Q: What does r2SCAN give for CaAgZn10 (space group Pmmm)?
A: The width of the hyperbolic frequency range is 0.00 eV and the absorptive part ε2 of the interband dielectric function averaged from 800 to 2500 nm is 51.

Task: estimate the r2SCAN+rVV10 result for C11H10AgF3N6O3S (space group P-1).
Answer: minimum carbon–hydrogen bond distance d_min 1.08 Å, minimum carbon–nitrogen bond distance d_min 1.33 Å, minimum carbon–fluorine bond distance d_min 1.34 Å, closest N–N contact distance 1.35 Å, minimum oxygen–sulfur bond distance d_min 1.45 Å and minimum silver–nitrogen bond distance d_min 2.24 Å

Q: What does r2SCAN+rVV10 shifted to the HSE06 gap give for C12H14N4O2 (space group P21/c)?
A: The long-wavelength index of refraction is 1.77, the high-frequency dielectric constant ε∞ is 3.13, the index of refraction at 589 nm is 1.82, the optical anisotropy Δn in the long-wavelength limit is 0.179, the refractive-index anisotropy at 589 nm is 0.220 and the Abbe no. is 20.

Task: estimate the r2SCAN result for HfZrSi2 (space group Amm2).
Answer: bare conduction-electron plasma energy Ep 3.74 eV, minimum Drude plasma frequency over polarization directions 3.49 eV, lowest plasmon energy 18.76 eV, total solar absorptance of an opaque surface 45 %, visible light transmittance of a 10 nm film 28 % and width of the hyperbolic frequency range 0.00 eV

Task: estimate the HSE06 result for C30H28N2O14Zn3 (space group P-1).
Answer: computed lowest direct bandgap 3.52 eV and computed band gap including spin-orbit coupling 3.52 eV

Q: What does r2SCAN give for the Sr-Au-In compound Sr2AuIn (space group P21/m)?
A: The ΔHf is -0.62 eV per atom.

Task: estimate the r2SCAN shifted to the HSE06 gap result for the potassium sodium zinc hydride KNaZnH4 (space group P21/m).
Answer: long-wavelength index of refraction 1.72, high-frequency dielectric constant ε∞ 2.97, index of refraction at 589 nm 1.77, optical anisotropy Δn in the long-wavelength limit 0.012, refractive-index anisotropy at 589 nm 0.016 and Abbe no. 24

Q: What does r2SCAN+rVV10 give for the zirconium tin sulfide ZrSnS4 (space group C2/m)?
A: The ⟨V_Bader⟩(Zr) is 12.3 Å3, the ⟨V_Bader⟩(Sn) is 14.4 Å3 and the ⟨V_Bader⟩(S) is 28.1 Å3.